Crystal; Symmetry; Method; Result
Y3Pd5Si; Imma; DFT (r2SCAN); "avg. Bader charge (Y) 1.74 e; avg. Bader charge (Pd) -1.11 e; avg. Bader charge (Si) 0.32 e"
Au3RbSe2; P-3m1, no. 164; r2SCAN+rVV10; "avg. Bader charge (Rb) 0.84 e; avg. Bader charge (Au) -0.07 e; avg. Bader charge (Se) -0.32 e"
GaIrRuSc; Pmmm, no. 47; DFT (r2SCAN); "avg. Bader charge (Sc) 1.56 e; avg. Bader charge (Ru) -0.76 e; avg. Bader charge (Ir) -1.26 e; avg. Bader charge (Ga) 0.46 e"
AlAuPd14; Amm2, no. 38; DFT (r2SCAN); "avg. Bader charge (Pd) -0.10 e; avg. Bader charge (Au) -0.43 e; avg. Bader charge (Al) 1.80 e"
Ba10Cu5O17; P-1, no. 2; DFT (r2SCAN); "avg. Bader charge (Ba) 1.53 e; avg. Bader charge (Cu) 1.14 e; avg. Bader charge (O) -1.23 e"
LaScPd6; P4/mmm; DFT (r2SCAN); "avg. Bader charge (La) 1.45 e; avg. Bader charge (Sc) 1.67 e; avg. Bader charge (Pd) -0.52 e"
CoGaTh; P-62m, no. 189; DFT (r2SCAN); "avg. Bader charge (Th) 1.37 e; avg. Bader charge (Co) -0.99 e; avg. Bader charge (Ga) -0.38 e"
BrLiO3S; C2/m, no. 12; r2SCAN+rVV10; "avg. Bader charge (Li) 0.92 e; avg. Bader charge (S) 3.45 e; avg. Bader charge (Br) -0.12 e; avg. Bader charge (O) -1.42 e"
Ag2O4P; Fddd, no. 70; DFT (r2SCAN); "avg. Bader charge (Ag) 0.91 e; avg. Bader charge (P) 3.84 e; avg. Bader charge (O) -1.42 e"
Mg4Sc5; P63/mcm, no. 193; DFT (r2SCAN); avg. Bader charge (Sc) 0.72 e
Ga4Ni2RuY; R-3m, no. 166; DFT (r2SCAN); "avg. Bader charge (Y) 1.66 e; avg. Bader charge (Ni) -0.45 e; avg. Bader charge (Ru) -0.69 e; avg. Bader charge (Ga) -0.02 e"
TlDySiS4; P21/m; r2SCAN+rVV10; "avg. Bader charge (Tl) 0.71 e; avg. Bader charge (Dy) 1.98 e; avg. Bader charge (Si) 2.71 e; avg. Bader charge (S) -1.35 e"
Sc4IrAu2; R-3m; DFT (r2SCAN); "avg. Bader charge (Sc) 1.60 e; avg. Bader charge (Ir) -2.01 e; avg. Bader charge (Au) -2.19 e"
Bi2O7Zr2; P21, no. 4; DFT (r2SCAN); "avg. Bader charge (Bi) 1.96 e; avg. Bader charge (Zr) 2.67 e; avg. Bader charge (O) -1.32 e"
MoS6Se2W3; P-6m2, no. 187; r2SCAN+rVV10; "avg. Bader charge (W) 1.35 e; avg. Bader charge (Mo) 1.32 e; avg. Bader charge (Se) -0.56 e; avg. Bader charge (S) -0.71 e"
KO6Rb4Re; C2/m, no. 12; DFT (r2SCAN); "avg. Bader charge (Rb) 0.84 e; avg. Bader charge (K) 0.84 e; avg. Bader charge (Re) 3.07 e; avg. Bader charge (O) -1.21 e"
Y3MnS6; Cmc21; DFT (r2SCAN); "avg. Bader charge (Y) 2.04 e; avg. Bader charge (Mn) 1.26 e; avg. Bader charge (S) -1.23 e"
PdCu7Zn4; P-1; DFT (r2SCAN); "avg. Bader charge (Pd) -0.53 e; avg. Bader charge (Cu) -0.04 e; avg. Bader charge (Zn) 0.21 e"
Cr5Pt3; Cmmm, no. 65; DFT (r2SCAN); "avg. Bader charge (Cr) 0.76 e; avg. Bader charge (Pt) -1.27 e"
GaHf4Zn3; Pmm2, no. 25; DFT (r2SCAN); "avg. Bader charge (Hf) 1.08 e; avg. Bader charge (Zn) -1.05 e; avg. Bader charge (Ga) -1.18 e"
BaF7Mg2; Cmmm, no. 65; DFT (r2SCAN); "avg. Bader charge (Ba) 1.75 e; avg. Bader charge (Mg) 1.80 e; avg. Bader charge (F) -0.77 e"
AgCrF8Li2; Cmmm, no. 65; r2SCAN+U; "avg. Bader charge (Li) 0.93 e; avg. Bader charge (Ag) 1.27 e; avg. Bader charge (Cr) 2.34 e; avg. Bader charge (F) -0.68 e"
C6H4N2O7U; P212121, no. 19; r2SCAN+rVV10; "avg. Bader charge (U) 3.10 e; avg. Bader charge (C) 0.99 e; avg. Bader charge (O) -1.15 e; avg. Bader charge (N) -1.29 e; avg. Bader charge (H) 0.40 e"
MgSe4SnZn; I-4, no. 82; r2SCAN+rVV10; "avg. Bader charge (Mg) 1.64 e; avg. Bader charge (Zn) 0.80 e; avg. Bader charge (Sn) 1.28 e; avg. Bader charge (Se) -0.93 e"
FeTiV2; Immm, no. 71; DFT (r2SCAN); "avg. Bader charge (Ti) 1.14 e; avg. Bader charge (V) 0.18 e; avg. Bader charge (Fe) -1.49 e"
Sr3Ru(CN)3; P63/m; DFT (r2SCAN); "avg. Bader charge (Sr) 1.54 e; avg. Bader charge (Ru) -0.22 e; avg. Bader charge (C) 0.20 e; avg. Bader charge (N) -1.66 e"
Pd5V; Amm2, no. 38; DFT (r2SCAN); "avg. Bader charge (V) 1.20 e; avg. Bader charge (Pd) -0.24 e"
Na2VOF4; C2/c; r2SCAN+U; "avg. Bader charge (Na) 0.91 e; avg. Bader charge (V) 2.23 e; avg. Bader charge (O) -0.91 e; avg. Bader charge (F) -0.79 e"
Ca2In17; R-3m, no. 166; DFT (r2SCAN); "avg. Bader charge (Ca) 1.37 e; avg. Bader charge (In) -0.16 e"
Mo3Ta3W2; Immm, no. 71; DFT (r2SCAN); "avg. Bader charge (Ta) 0.63 e; avg. Bader charge (W) -0.27 e; avg. Bader charge (Mo) -0.45 e"
As2CoNiPd2; Ibam, no. 72; DFT (r2SCAN); "avg. Bader charge (Co) 0.14 e; avg. Bader charge (Ni) 0.12 e; avg. Bader charge (Pd) -0.02 e; avg. Bader charge (As) -0.12 e"
Sc2Pt3In5; Cmc21; DFT (r2SCAN); "avg. Bader charge (Sc) 1.61 e; avg. Bader charge (Pt) -1.65 e; avg. Bader charge (In) 0.34 e"